Computed values

When AcB12H12 [P31c] is calculated with r2SCAN, the density is 2.45 g/cm^3.
We ran r²SCAN+U on KTi3Si2O(PO4)6 [P-31c, no. 163] and found that its density is 2.66 g/cm^3.
We ran r2SCAN on RbPrNb<sub>2</sub>O<sub>7</sub> [Imma, orthorhombic] and found that its density is 5.22 g/cm^3.
We ran r2SCAN on Sr7Ca [P-6m2] and found that its density is 2.48 g/cm^3.
When BaMgO2 [P4/nmm] is calculated with r2SCAN (remark: elastically unstable), the density is 5.32 g/cm^3.
We ran r2SCAN on Th2Co17 [R-3m] and found that its density is 9.96 g/cm^3.
When C10H8AgN2O10V4 [P-1, no. 2] is calculated with r²SCAN+rVV10, the density is 2.73 g/cm^3.
We ran r2SCAN on ordered Sr<sub>0.625</sub>Ca<sub>0.375</sub> [Cmmm, orthorhombic] and found that its density is 2.26 g/cm^3.
We ran r2SCAN on Mg<sub>3</sub>Sn<sub>5</sub> [P4/mmm, tetragonal] and found that its density is 5.66 g/cm^3.
When Ba<sub>4</sub>NS [C2/m, monoclinic] is calculated with r²SCAN+rVV10 (remark: elastically unstable), the density is 4.20 g/cm^3.
We ran r2SCAN on IrWO<sub>6</sub> [P2<sub>1</sub>/c, monoclinic] and found that its density is 7.66 g/cm^3.
Measurements on TiSe2 (hexagonal, P-3m1) find a density of 5.26 g/cm³. We ran r²SCAN+rVV10 on TiSe<sub>2</sub> [R-3m, rhombohedral] (remark: elastically unstable) and found that its density is 4.70 g/cm^3.
We ran r2SCAN on Ag<sub>2</sub>Hf(BO<sub>3</sub>)<sub>2</sub> [C2/m, monoclinic] and found that its density is 6.58 g/cm^3.
We ran r2SCAN on La<sub>2</sub>Ni<sub>3</sub>ZnAs<sub>4</sub> [P-4m2, tetragonal] and found that its density is 7.70 g/cm^3.
We ran r2SCAN on La<sub>10</sub>Ga<sub>3</sub>Bi<sub>3</sub> [P-62m, hexagonal] and found that its density is 6.94 g/cm^3.
We ran r2SCAN on Mg<sub>3</sub>PtAu [Fmmm, orthorhombic] (remark: elastically unstable) and found that its density is 8.36 g/cm^3.